Computed values

1. HP3-SiS2: AFQMC on cohesion (against r²SCAN+rVV10) ΔE_coh (AFQMC − DFT) -0.04 eV atom⁻¹